Simulation summary

crystal; symmetry; system; method; result
rhombohedral IrFe6Si; No. 166; -; r2SCAN meta-GGA; "GH 65.27 GPa; Young's modulus (Voigt–Reuss–Hill average) 174.6 GPa; elastic stiffness c11 320.8 GPa; elastic stiffness c12 137.6 GPa; elastic stiffness c13 92.44 GPa; elastic stiffness c33 329.7 GPa"
Zn5In2Se8; I-4m2; -; SevenNet-0 (machine-learned potential); "GH 17.50 GPa; Young's modulus (Voigt–Reuss–Hill average) 45.81 GPa; elastic stiffness c11 68.33 GPa; elastic stiffness c12 19.88 GPa; elastic stiffness c13 32.52 GPa; elastic stiffness c33 53.07 GPa"
rhombohedral ScCdPS; No. 160; using the CdInPS cell parameters; PET-OMAD-S (machine-learned potential); "GH 10.82 GPa; Young's modulus (Voigt–Reuss–Hill average) 30.72 GPa; elastic stiffness c11 78.71 GPa; elastic stiffness c12 54.36 GPa; elastic stiffness c13 52.92 GPa; elastic stiffness c33 95.33 GPa"
tetragonal Sr2HFBr2; No. 115; -; DFT (PBEsol); "GH 23.11 GPa; Young's modulus (Voigt–Reuss–Hill average) 58.57 GPa; elastic stiffness c11 78.87 GPa; elastic stiffness c12 25.44 GPa; elastic stiffness c13 32.43 GPa"
triclinic ordered AgAl0.5In0.5S0.5Te1.5; No. 1; -; MACE-MPA-0 (machine-learned potential); "GH 13.41 GPa; Young's modulus (Voigt–Reuss–Hill average) 36.15 GPa; Voigt-Reuss-Hill Poisson ratio ν_VRH 0.348; longitudinal wave velocity of the polycrystalline aggregate 3.320 km/s; polycrystalline shear wave velocity 1.603 km/s; θD^el 171.3 K"
LiAgSO4; I-4; -; vdW-DF; "GH 9.46 GPa; Young's modulus (Voigt–Reuss–Hill average) 26.38 GPa; elastic stiffness c11 54.44 GPa; elastic stiffness c12 32.71 GPa; elastic stiffness c13 37.73 GPa"
1T-PtS2; -; -; r²SCAN+D3(BJ); "GH 36.77 GPa; Young's modulus (Voigt–Reuss–Hill average) 89.09 GPa; elastic stiffness c11 215.9 GPa; elastic stiffness c12 64.60 GPa; elastic stiffness c13 27.53 GPa"
Zn3SnS4; Pm-3m; -; PET-MAD-S 1.6 (machine-learned potential); "GH 38.57 GPa; Young's modulus (Voigt–Reuss–Hill average) 99.78 GPa; elastic stiffness c11 135.6 GPa; elastic stiffness c12 52.98 GPa; elastic stiffness c44 36.84 GPa; Voigt-Reuss-Hill Poisson ratio ν_VRH 0.293"
ScPt2Ga; Cmcm; -; MACE-MPA-0 (machine-learned potential); "GH 52.04 GPa; Young's modulus (Voigt–Reuss–Hill average) 139.1 GPa; Voigt-Reuss-Hill Poisson ratio ν_VRH 0.337; longitudinal wave velocity of the polycrystalline aggregate 4.123 km/s; polycrystalline shear wave velocity 2.047 km/s; θD^el 266.6 K"
trigonal Cd2PbSeTe2; No. 156; -; SevenNet-0 (machine-learned potential); "GH 7.28 GPa; Young's modulus (Voigt–Reuss–Hill average) 20.29 GPa; elastic stiffness c11 42.83 GPa; elastic stiffness c12 24.78 GPa; elastic stiffness c13 24.99 GPa; elastic stiffness c33 51.12 GPa"
trigonal GaPdNb6; No. 147; -; MACE-MPA-0 (machine-learned potential); "GH 65.90 GPa; Young's modulus (Voigt–Reuss–Hill average) 172.1 GPa; frequency of the highest optical mode at Γ in the computed cell 184.2 cm^-1; energy relative to the Pm-3 ordering -11.51 meV per atom; Voigt-Reuss-Hill Poisson ratio ν_VRH 0.306; longitudinal wave velocity of the polycrystalline aggregate 5.205 km/s"
tetragonal Cu3AgPt2; No. 123; -; EAM (force field); "GH 49.36 GPa; Young's modulus (Voigt–Reuss–Hill average) 133.3 GPa; elastic stiffness c11 227.3 GPa; elastic stiffness c12 90.26 GPa; elastic stiffness c13 131.2 GPa; elastic stiffness c33 178.2 GPa"